BaIn₂Al₂ (space group P4/nmm) / r2SCAN / field gradient Vzz (Ba): 3.35 ×10²¹ V/m² / field gradient's asymmetry (Ba): 0.00 / quadrupole coupling size (Ba): 19.1 MHz / highest NQR line (Ba): 9.57 MHz
FrFe₂S₃ (space group Cmcm) / r2SCAN+rVV10 / electron mass (along c): 13 m_e / electron mass (along a): 18 m_e / electron mass (along b): 26 m_e
SrPdZnSi₂ (space group I4̄m2) / r2SCAN / wavelength (dip in reflectance): 670 nm / reflectance (dip in reflectance): 35 %
YbPd₂Si₂ (space group I4/mmm) / r2SCAN / volume: 17.0 Å³/atom
BaY₂Si₂O₇F₂ (space group P1̄) / HSE06 / computed band gap: 6.93 eV
Ba₂MgAl₂As₄ (space group C2/m) / r2SCAN with spin–orbit coupling / valence spin splitting: 0.00 meV / valence spin splitting coefficient α: 0.00 eV Å / conduction spin splitting: 0.00 meV / conduction spin splitting coefficient α: 0.00 eV Å
Ba₂Ga₂Sn₃ (space group C2/m) / r2SCAN / electrons per atom (filled shells, Sn 5s): 1.5 / band centre from the Fermi level (filled shells, Sn 5s): -6.98 eV / electrons per atom (filled shells, Sn 5p): 3.0 / band centre from the Fermi level (filled shells, Sn 5p): -2.23 eV
MgAgAs-type HoAuSn / r2SCAN / electron effective mass: 0.38 m_e
Fe2RuIr9 (space group P4/mmm) / r2SCAN / largest spin moment within a sphere: 3.27 μB
SrS₂ (space group Immm) / r2SCAN+rVV10 / volume: 26.3 Å³/atom
Rh3SnB (space group R-3m) / r2SCAN / electrons per atom (filled shells, Rh 4d): 8.3 / band centre from the Fermi level (filled shells, Rh 4d): -2.74 eV / electrons per atom (filled shells, Sn 5s): 1.4 / band centre from the Fermi level (filled shells, Sn 5s): -7.74 eV / electrons per atom (filled shells, Sn 5p): 2.4 / band centre from the Fermi level (filled shells, Sn 5p): -3.80 eV
Fe₄Ir₂AlSi (space group P4̄m2) / r2SCAN / plasma frequency: 4.67 eV / rms Fermi velocity: 4.54 ×10⁵ m/s / resistivity times mean free path: 11.9 ×10⁻¹⁶ Ω m² / lowest plasma frequency: 4.64 eV / highest plasma frequency: 4.69 eV / resistivity times mean free path along best axis: 11.7 ×10⁻¹⁶ Ω m²